Simulation summary

Q: What does Eliashberg theory (on r²SCAN's linear response, with PBEsol's spin-orbit correction) give for WPt2 [Immm]?
A: The product λ⟨ω²⟩ of EPC constant and mean square phonon frequency in r2SCAN, with any SOC correction is 127 meV² and the logarithmic average phonon frequency ω_log is 14.3 meV.

Q: What does r2SCAN give for MnP-type rhodium monosilicide?
A: The product λ⟨ω²⟩ of EPC constant and mean square phonon frequency in r2SCAN, with any SOC correction is 162 meV² and the logarithmic average phonon frequency ω_log in r2SCAN, including any spin-orbit correction is 15.1 meV.

Q: What does r2SCAN give for NaCl-type scandium monoarsenide?
A: The product λ⟨ω²⟩ of EPC constant and mean square phonon frequency in r2SCAN, with any SOC correction is 72 meV² and the logarithmic average phonon frequency ω_log is 23.3 meV.

Task: estimate the r2SCAN result for tetragonal titanium silicide Ti2Si [I4/mcm].
Answer: product λ⟨ω²⟩ of EPC constant and mean square phonon frequency in r2SCAN, with any SOC correction 189 meV² and logarithmic average phonon frequency ω_log in r2SCAN, including any spin-orbit correction 25.6 meV

Task: estimate the r2SCAN result for FeB-type zirconium monosilicide.
Answer: product λ⟨ω²⟩ of EPC constant and mean square phonon frequency in r2SCAN, with any SOC correction 138 meV² and logarithmic average phonon frequency ω_log in r2SCAN, including any spin-orbit correction 25.6 meV

Task: estimate the r2SCAN result for Ca2Ru5Ga9 [I4/mmm].
Answer: product λ⟨ω²⟩ of EPC constant and mean square phonon frequency in r2SCAN, with any SOC correction 88 meV² and logarithmic average phonon frequency ω_log 17.2 meV

Task: estimate the Eliashberg theory (on r²SCAN's linear response, with PBEsol's spin-orbit correction) result for AsTeSe4 [C2/m].
Answer: product λ⟨ω²⟩ of EPC constant and mean square phonon frequency in r2SCAN, with any SOC correction 81 meV² and logarithmic average phonon frequency ω_log in r2SCAN, including any spin-orbit correction 8.7 meV

Q: What does Eliashberg theory (on r²SCAN's linear response, with PBEsol's spin-orbit correction) give for ScPtSi2 [Pnma]?
A: The product λ⟨ω²⟩ of EPC constant and mean square phonon frequency in r2SCAN, with any SOC correction is 314 meV² and the logarithmic average phonon frequency ω_log in r2SCAN, including any spin-orbit correction is 20.1 meV.

Task: estimate the r2SCAN result for Pd5Ge [C2/m].
Answer: product λ⟨ω²⟩ of EPC constant and mean square phonon frequency in r2SCAN, with any SOC correction 49 meV² and logarithmic average phonon frequency ω_log 12.7 meV

Task: estimate the r2SCAN result for CoNiSi4 [R-3m].
Answer: product λ⟨ω²⟩ of EPC constant and mean square phonon frequency in r2SCAN, with any SOC correction 292 meV² and logarithmic average phonon frequency ω_log in r2SCAN, including any spin-orbit correction 29.3 meV

Q: What does Eliashberg theory (on r²SCAN's linear response, with PBEsol's spin-orbit correction) give for tetragonal hafnium gallium antimonide Hf2GaSb3 [P-4m2]?
A: The product λ⟨ω²⟩ of EPC constant and mean square phonon frequency in r2SCAN, with any SOC correction is 105 meV² and the logarithmic average phonon frequency ω_log is 13.3 meV.

Task: estimate the r2SCAN result for cubic ScZrRu2 intermetallic [Fm-3m].
Answer: product λ⟨ω²⟩ of EPC constant and mean square phonon frequency in r2SCAN, with any SOC correction 67 meV² and logarithmic average phonon frequency ω_log in r2SCAN, including any spin-orbit correction 18.8 meV